DFT results

Formula, Case, Method, Remark, Result
interstitial O near the interface of SiO₂ with Al₀.₂₅Ga₀.₇₅N of either polarity, "2.4 Å into the Al0.25Ga0.75N from interface 2, the N face, (000-1), of Al0.25Ga0.75N against SiO2, bonded to 2 Al + 2 Ga at charge +2, bonded to 2 Al + 1 Ga at charge -2", HISS, one site in one model; includes a wider rearrangement of the stack; not converged with the cell's size; an unsure charge correction; the same calculation in HSE06 missed its lab check, transition level above valence band of Al0.25Ga0.75N (0/-2) 2.83 eV
"Ga_Si substitutional defect near the Si₃N₄/Al₀.₂₅Ga₀.₇₅N interface, polar-face model", "5.0 Å into the amorphous Si3N4 from interface 2, the N face, (000-1), of Al0.25Ga0.75N against Si3N4, at a site bonded to 4 N", HSE06 hybrid DFT, one site in one model; this method missed its lab check, transition level above valence band of Al0.25Ga0.75N (0/-1) 2.33 eV; transition level below conduction band of Al0.25Ga0.75N (0/-1) 1.39 eV; transition level above valence band of amorphous Si3N4 (0/-1) 1.64 eV; transition level below conduction band of amorphous Si3N4 (0/-1) 2.80 eV